Relaxed structures from a DFT study of As on Al's site at the Al core of the 90° Shockley partial in AlAs (F-43m)

They can include metastable forms and reference structures, such as a clean host or a free molecule. Learned potentials proposed many of the starting structures, and made any amorphous part.

The defect in the dipole's cell (Al287As289), relaxed in r2SCAN:
576
Lattice="19.6482 -19.728 0.0167 22.0094 19.728 -0.0284 0 0 16.0645" pbc="T T T"
As 15.681 -13.561 0.011
Al 18.007 -12.734 0.011
As 10.994 -10.263 0.024
As 17.981 -10.271 0.011
Al 20.304 -9.449 0.008
As 20.346 -6.987 0.009
As 27.231 -7.002 0.003
Al 15.73 -6.154 0.006
Al 22.664 -6.159 0.004
Al 29.54 -6.22 0.023
Al 8.645 -6.103 0.016
As 29.607 -3.75 0.019
As 36.275 -3.801 -0.007
As 15.873 -3.699 0.01
As 22.802 -3.695 0.001
Al 3.807 -2.855 0.003
Al 18.227 -2.872 0.004
As 18.589 -0.428 -0.002
Al 1.09 0.418 0.008
Al 7.839 0.469 0.008
As 35.47 2.831 0.009
As 21.2 2.877 -0.004
Al 16.679 3.745 0
Al 23.527 3.718 -0.006
Al 37.797 3.706 -0.015
As 30.653 6.121 0.039
As 16.751 6.189 0.007
As 23.64 6.177 0
Al 19.047 6.997 0.001
Al 25.969 6.997 0.006
Al 32.99 6.977 0.005
As 12.154 9.417 -0.01
As 19.067 9.45 0.007
As 26.008 9.462 0.001
Al 14.456 10.21 0.029
Al 21.367 10.281 -0.003
Al 28.336 10.296 0.014
As 21.324 12.741 -0.008
As 28.321 12.768 -0.005
Al 16.719 13.477 -0.002
Al 23.632 13.569 -0.012
Al 18.88 16.826 -0.024
As 3.426 -0.41 0.062
Al 30.635 3.639 0.1
As 14.43 12.658 0.075
Al 31.922 -3.022 0.231
Al 13.972 0.582 0.248
As 32.475 -0.613 0.744
Al 11.634 0.579 1.341
As 34.776 -0.619 1.75
As 28.853 -0.473 1.943
Al 24.378 0.431 1.935
As 10.963 2.915 1.912
As 16.972 -16.846 2.013
Al 19.285 -16.014 2.016
As 19.172 -13.558 2.016
As 26.057 -13.508 1.992
Al 14.482 -12.765 2.022
Al 21.483 -12.734 2.014
As 14.481 -10.287 2.021
As 21.452 -10.275 2.013
As 28.337 -10.277 1.997
Al 16.817 -9.451 2.022
Al 30.652 -9.529 2.009
Al 9.836 -9.388 2.035
Al 23.758 -9.445 2.012
As 30.644 -7.093 2.016
As 16.866 -6.982 2.029
As 23.792 -6.988 2.011
As 9.869 -6.893 2.025
Al 19.202 -6.16 2.019
Al 26.101 -6.185 2.007
Al 12.255 -6.117 2.009
As 5.027 -3.662 2.02
As 12.432 -3.696 2.011
As 19.347 -3.697 2.025
As 26.202 -3.722 2.002
Al 35.149 -3.052 2.018
Al 14.776 -2.856 2.046
Al 21.682 -2.859 2.006
Al 28.506 -2.934 2.017
As 22.031 -0.408 1.988
Al 17.547 0.403 2.038
Al 39.314 0.431 1.967
As 4.212 2.877 1.997
As 17.769 2.865 2.008
As 24.698 2.881 1.992
Al 34.196 3.589 2.021
Al 20.07 3.704 2.009
Al 27.062 3.687 2.003
Al 6.468 3.777 1.968
Al 13.229 3.783 1.968
As 34.149 6.084 2.004
As 13.293 6.22 2.003
As 20.18 6.163 2.01
As 27.144 6.156 2.009
Al 8.712 7.01 1.955
Al 15.601 6.979 2.014
Al 22.488 7.001 2.009
As 15.611 9.425 2.032
As 22.525 9.464 2.007
As 29.522 9.457 2.022
Al 17.906 10.247 2.015
Al 24.842 10.294 2.007
As 17.867 12.702 2.016
As 24.816 12.759 1.999
Al 20.156 13.545 2.001
Al 27.139 13.601 2.004
As 20.034 16.004 1.986
Al 22.321 16.849 1.98
As 21.981 19.303 1.981
Al 32.934 -6.313 2.124
Al 7.345 -2.759 2.069
As 15.276 -0.438 2.068
Al 4.624 0.432 2.051
Al 29.489 6.97 2.05
As 7.003 -0.318 2.165
As 31.765 2.784 2.155
As 32.891 -3.875 2.266
Al 31.081 0.413 2.478
As 11.793 -0.408 3.66
Al 11.259 -2.793 3.94
As 38.109 -0.427 3.916
Al 27.706 0.418 3.899
Al 35.733 0.416 3.886
Al 9.865 3.779 3.941
As 20.434 -16.851 4.022
Al 22.735 -16.02 4.027
As 15.678 -13.571 4.025
As 22.625 -13.564 4.022
Al 18.005 -12.741 4.024
Al 24.922 -12.734 4.017
As 10.995 -10.276 4.037
As 17.983 -10.28 4.025
As 24.883 -10.284 4.018
Al 20.304 -9.455 4.021
Al 27.188 -9.496 4.008
Al 13.334 -9.436 4.041
As 27.187 -7.055 4.016
As 13.373 -6.966 4.043
As 20.35 -6.994 4.022
Al 29.502 -6.343 4.024
Al 22.664 -6.16 4.017
Al 15.719 -6.135 4.046
Al 8.694 -5.999 4.03
As 29.494 -3.922 4.009
As 36.281 -3.777 4.048
As 22.796 -3.7 4.013
As 8.736 -3.483 4.02
Al 3.788 -2.869 4.022
Al 18.231 -2.857 4.048
Al 25.112 -2.877 4.007
As 3.431 -0.419 4.012
As 25.407 -0.42 3.977
Al 1.113 0.424 3.995
Al 14.088 0.381 4.033
Al 20.928 0.424 4.029
As 28.214 2.843 4.033
As 14.323 2.856 3.961
As 21.214 2.877 4.013
As 35.448 2.858 4.009
As 7.558 3.025 3.989
Al 16.62 3.681 4.006
Al 23.541 3.714 4.004
Al 37.792 3.698 3.987
As 16.721 6.141 4.02
As 9.856 6.226 3.956
As 23.652 6.178 4.011
Al 12.154 7.008 4.006
Al 19.024 6.969 4.016
Al 25.98 7.006 4.014
Al 32.991 6.963 4.019
As 12.149 9.447 4.016
As 19.054 9.426 4.018
As 26.027 9.479 4.012
Al 14.463 10.201 4.047
Al 21.355 10.267 4.015
Al 28.358 10.327 4.021
As 21.316 12.728 4.008
As 28.368 12.814 4.006
Al 16.72 13.493 4.033
Al 23.622 13.559 4.004
As 23.494 16.016 3.99
Al 18.877 16.847 3.984
As 15.872 -3.671 4.087
As 18.591 -0.411 4.084
As 30.648 6.112 4.082
As 14.447 12.638 4.091
Al 30.621 3.631 4.15
Al 31.703 -3.047 4.269
Al 8.04 0.626 4.257
As 31.191 -0.627 4.802
Al 10.365 0.592 5.363
As 28.88 -0.618 5.78
As 34.802 -0.484 5.925
Al 39.294 0.418 5.933
As 10.977 2.927 5.927
As 16.952 -16.856 6.024
Al 19.273 -16.025 6.029
As 19.163 -13.567 6.033
As 26.06 -13.52 6.035
Al 14.518 -12.737 6.041
Al 21.476 -12.743 6.03
As 14.506 -10.276 6.041
As 21.444 -10.283 6.031
As 28.338 -10.279 6.016
Al 23.749 -9.454 6.023
Al 30.648 -9.509 6.043
Al 9.834 -9.398 6.042
Al 16.835 -9.448 6.037
As 16.886 -6.988 6.039
As 23.777 -7 6.027
As 9.848 -6.905 6.037
Al 19.217 -6.163 6.034
Al 26.087 -6.214 6.025
Al 12.204 -6.067 6.036
As 26.163 -3.761 6.024
As 5.012 -3.696 6.016
As 19.373 -3.707 6.042
Al 28.47 -3.04 6.006
Al 21.7 -2.864 6.031
Al 35.123 -2.949 6.036
Al 7.331 -2.805 6.011
As 22.048 -0.415 6.03
Al 24.362 0.443 6.006
As 4.213 2.878 6.02
As 17.745 2.863 6.019
As 24.683 2.891 6.02
Al 13.265 3.719 5.977
Al 20.06 3.693 6.016
Al 27.034 3.709 6.019
Al 6.485 3.759 6.025
As 13.289 6.173 6
As 20.173 6.156 6.022
As 27.135 6.172 6.029
As 34.196 6.161 6.027
Al 8.715 7.003 5.976
Al 15.592 6.965 6.03
Al 22.485 6.99 6.018
As 22.52 9.452 6.021
As 29.514 9.469 6.036
Al 17.907 10.233 6.028
Al 24.837 10.279 6.019
As 17.876 12.684 6.028
As 24.803 12.741 6.01
Al 20.158 13.55 6.014
Al 27.124 13.576 6.007
As 20.034 16.013 5.995
Al 22.322 16.856 5.995
As 21.994 19.313 5.968
As 30.642 -7.069 6.053
Al 32.942 -6.305 6.11
As 12.267 -3.578 6.054
Al 14.683 -2.801 6.079
As 6.745 -0.407 6.084
Al 4.471 0.416 6.054
Al 17.381 0.415 6.073
Al 34.271 3.698 6.052
Al 29.476 6.99 6.065
As 15.609 9.413 6.052
As 32.907 -3.864 6.197
As 14.996 -0.352 6.183
As 31.941 2.834 6.174
Al 32.592 0.455 6.49
As 10.218 -0.406 7.67
Al 10.844 -2.784 7.945
Al 27.946 0.423 7.916
Al 35.956 0.396 7.886
Al 9.882 3.762 7.941
As 20.427 -16.854 8.037
Al 22.727 -16.021 8.038
As 15.683 -13.569 8.05
As 22.629 -13.56 8.037
Al 18.008 -12.737 8.045
Al 24.918 -12.695 8.026
As 17.985 -10.275 8.047
As 24.896 -10.246 8.031
Al 20.306 -9.451 8.042
Al 27.209 -9.456 8.023
Al 13.331 -9.431 8.041
As 13.376 -6.958 8.025
As 20.351 -6.989 8.046
As 27.231 -7.001 8.034
Al 15.727 -6.151 8.042
Al 22.668 -6.158 8.039
Al 8.615 -6.121 8.046
As 36.273 -3.802 8.024
As 8.519 -3.665 8.038
As 15.866 -3.695 8.046
As 22.81 -3.695 8.041
Al 3.812 -2.861 8.032
Al 18.224 -2.87 8.041
Al 25.128 -2.863 8.029
As 18.587 -0.427 8.028
As 25.567 -0.415 7.955
As 38.256 -0.438 7.971
Al 1.091 0.417 8.037
Al 20.904 0.424 8.016
As 35.468 2.83 8.042
As 7.623 2.881 8.003
As 21.198 2.877 8.028
As 28.245 2.864 8.006
As 14.403 3.011 8.014
Al 23.526 3.716 8.026
Al 37.796 3.701 8.02
Al 16.687 3.753 8.031
As 9.852 6.207 7.978
As 16.754 6.196 8.039
As 23.637 6.174 8.032
Al 12.159 6.976 8.009
Al 19.05 7 8.033
Al 25.966 6.992 8.038
Al 32.99 6.977 8.038
As 12.154 9.417 8.021
As 19.067 9.452 8.039
As 26.002 9.455 8.033
Al 21.367 10.282 8.029
Al 28.329 10.284 8.044
As 21.323 12.742 8.024
As 28.302 12.749 8.025
Al 16.719 13.477 8.03
Al 23.631 13.568 8.019
As 23.509 16.027 8.003
Al 18.878 16.826 8.006
As 10.992 -10.262 8.057
Al 29.54 -6.22 8.055
As 29.607 -3.75 8.051
As 3.426 -0.416 8.09
Al 7.926 0.406 8.051
Al 30.635 3.639 8.132
As 30.653 6.121 8.072
Al 14.456 10.21 8.061
As 14.429 12.658 8.107
Al 31.922 -3.023 8.263
Al 13.98 0.61 8.279
As 32.475 -0.613 8.777
Al 11.65 0.604 9.38
As 34.776 -0.62 9.783
As 12.264 -3.574 9.899
As 10.964 2.93 9.946
As 16.972 -16.849 10.045
Al 19.285 -16.015 10.046
As 19.173 -13.56 10.049
As 26.06 -13.517 10.016
Al 21.484 -12.735 10.044
As 21.455 -10.277 10.046
As 28.336 -10.275 10.026
Al 30.653 -9.529 10.041
Al 23.76 -9.445 10.042
As 30.644 -7.093 10.048
As 23.795 -6.989 10.044
Al 26.103 -6.186 10.04
Al 12.199 -6.059 9.997
As 26.205 -3.722 10.037
Al 35.149 -3.052 10.05
Al 21.681 -2.858 10.04
Al 14.71 -2.818 10.03
As 28.854 -0.473 9.976
As 22.029 -0.408 10.02
Al 24.378 0.431 9.968
Al 39.311 0.429 9.997
As 4.218 2.874 10.024
As 17.769 2.868 10.04
As 24.697 2.881 10.025
Al 20.071 3.704 10.041
Al 27.062 3.686 10.035
Al 6.479 3.765 9.981
Al 13.232 3.79 10.001
As 34.149 6.085 10.037
As 13.294 6.226 10.037
As 20.179 6.164 10.042
As 27.143 6.154 10.042
Al 8.711 7.013 9.981
Al 15.603 6.982 10.047
Al 22.487 7 10.041
As 22.523 9.462 10.04
Al 17.907 10.248 10.048
Al 24.839 10.291 10.04
As 17.867 12.703 10.049
As 24.81 12.756 10.031
Al 20.156 13.544 10.034
Al 27.131 13.597 10.033
As 20.03 16.003 10.015
Al 22.316 16.848 10.007
As 21.976 19.302 10.007
Al 14.481 -12.765 10.055
As 14.482 -10.285 10.052
Al 16.819 -9.45 10.054
Al 9.832 -9.394 10.068
As 16.865 -6.982 10.061
As 9.845 -6.901 10.055
Al 19.202 -6.161 10.052
As 5.023 -3.667 10.05
As 19.344 -3.698 10.057
Al 28.509 -2.934 10.051
Al 7.349 -2.788 10.072
As 15.274 -0.422 10.096
Al 4.627 0.428 10.071
Al 17.549 0.407 10.067
Al 34.195 3.589 10.053
Al 29.488 6.968 10.083
As 15.612 9.427 10.065
As 29.517 9.453 10.054
Al 32.934 -6.313 10.156
As 7.002 -0.34 10.183
As 31.764 2.785 10.187
As 32.891 -3.875 10.299
Al 31.082 0.414 10.511
As 11.794 -0.383 11.7
As 38.109 -0.427 11.949
Al 27.706 0.419 11.931
Al 35.734 0.416 11.918
Al 22.733 -16.019 12.05
Al 24.923 -12.734 12.039
As 24.884 -10.284 12.046
Al 27.189 -9.496 12.04
As 27.189 -7.056 12.049
As 13.347 -6.919 12.033
Al 22.665 -6.161 12.049
As 29.496 -3.922 12.042
As 22.796 -3.701 12.045
Al 3.771 -2.869 12.04
Al 25.112 -2.877 12.039
Al 11.189 -2.751 11.951
As 3.42 -0.418 12.029
As 25.407 -0.42 12.01
Al 1.106 0.424 12.019
As 14.323 2.861 11.996
As 21.212 2.876 12.045
As 35.448 2.858 12.041
As 7.549 3.039 12.019
Al 16.622 3.683 12.039
Al 23.539 3.713 12.037
Al 37.792 3.698 12.018
Al 9.855 3.798 11.967
As 9.853 6.24 11.986
As 23.651 6.177 12.044
Al 12.155 7.011 12.04
Al 19.024 6.969 12.048
Al 25.979 7.005 12.047
As 12.15 9.449 12.05
As 26.025 9.477 12.045
Al 21.355 10.267 12.048
As 21.315 12.727 12.041
As 28.361 12.813 12.038
Al 23.621 13.557 12.037
As 23.482 16.014 12.017
Al 18.877 16.847 12.016
As 20.433 -16.851 12.051
As 15.679 -13.57 12.056
As 22.626 -13.564 12.051
Al 18.006 -12.741 12.055
As 10.994 -10.272 12.069
As 17.985 -10.28 12.056
Al 20.306 -9.456 12.053
Al 13.324 -9.407 12.05
As 20.351 -6.995 12.053
Al 29.503 -6.343 12.057
Al 15.706 -6.127 12.067
Al 8.683 -6 12.061
As 36.281 -3.777 12.08
As 15.814 -3.66 12.077
As 8.703 -3.483 12.055
Al 18.198 -2.854 12.06
As 18.586 -0.411 12.113
Al 14.093 0.39 12.069
Al 20.925 0.422 12.061
As 28.215 2.843 12.066
As 16.722 6.143 12.053
As 30.649 6.114 12.115
Al 32.992 6.965 12.052
As 19.054 9.426 12.051
Al 14.464 10.202 12.08
Al 28.355 10.325 12.053
As 14.448 12.638 12.124
Al 16.721 13.493 12.065
Al 30.622 3.632 12.183
Al 31.705 -3.047 12.302
Al 8.012 0.637 12.26
As 31.191 -0.626 12.835
Al 10.333 0.644 13.347
As 28.88 -0.619 13.812
As 4.981 -3.695 14.038
As 12.28 -3.607 13.997
Al 28.47 -3.04 14.038
Al 7.274 -2.771 14.003
As 34.804 -0.484 13.959
Al 24.36 0.443 14.037
Al 39.295 0.419 13.966
As 4.198 2.885 14.049
As 10.969 2.955 13.954
Al 13.265 3.72 14.013
Al 20.06 3.693 14.049
Al 6.464 3.779 14.047
As 13.29 6.174 14.034
Al 8.714 7.006 14.011
As 24.804 12.742 14.044
Al 20.158 13.55 14.047
Al 27.124 13.579 14.041
As 20.033 16.013 14.028
Al 22.321 16.857 14.027
As 21.996 19.315 14
As 16.952 -16.855 14.056
Al 19.273 -16.025 14.06
As 19.164 -13.566 14.065
As 26.054 -13.506 14.063
Al 14.516 -12.726 14.064
Al 21.477 -12.743 14.061
As 14.498 -10.259 14.054
As 21.445 -10.284 14.063
As 28.338 -10.276 14.05
Al 23.751 -9.456 14.054
Al 30.648 -9.508 14.076
Al 9.833 -9.4 14.077
Al 16.832 -9.443 14.062
As 30.642 -7.068 14.086
As 16.879 -6.982 14.059
As 23.777 -7.002 14.059
As 9.846 -6.904 14.065
Al 32.943 -6.305 14.143
Al 19.212 -6.161 14.06
Al 26.087 -6.215 14.058
Al 12.2 -6.085 14.067
As 26.163 -3.762 14.056
As 19.354 -3.704 14.056
Al 21.687 -2.864 14.055
Al 35.125 -2.949 14.07
Al 14.688 -2.799 14.111
As 6.712 -0.379 14.094
As 22.045 -0.416 14.061
Al 4.44 0.425 14.074
Al 17.386 0.414 14.107
As 17.745 2.863 14.053
As 24.682 2.891 14.052
Al 27.033 3.709 14.052
Al 34.273 3.699 14.084
As 20.173 6.155 14.055
As 27.135 6.173 14.061
As 34.197 6.163 14.059
Al 15.592 6.965 14.063
Al 22.485 6.99 14.051
Al 29.476 6.991 14.099
As 15.609 9.413 14.085
As 22.52 9.452 14.053
As 29.513 9.47 14.069
Al 17.907 10.233 14.061
Al 24.837 10.28 14.052
As 17.876 12.684 14.061
As 32.909 -3.863 14.23
As 15 -0.354 14.214
As 31.942 2.835 14.207
Al 32.593 0.456 14.522
As 10.12 -0.27 15.66
Al 27.945 0.423 15.948
Al 35.958 0.397 15.919
As 8.415 -3.634 16.035
As 10.807 -2.716 15.999
As 25.565 -0.416 15.986
As 38.259 -0.437 16.005
Al 20.905 0.425 16.049
As 7.593 2.93 16.036
As 28.245 2.863 16.038
As 14.395 2.99 16.048
Al 9.872 3.761 15.979
As 9.85 6.207 16.014
Al 12.157 6.976 16.043
As 23.507 16.028 16.037
As 20.423 -16.853 16.071
Al 22.721 -16.018 16.073
As 22.628 -13.557 16.071
Al 24.916 -12.693 16.062
As 24.896 -10.245 16.065
Al 27.209 -9.457 16.058
Al 13.335 -9.437 16.068
As 13.383 -6.97 16.052
Al 25.122 -2.863 16.057
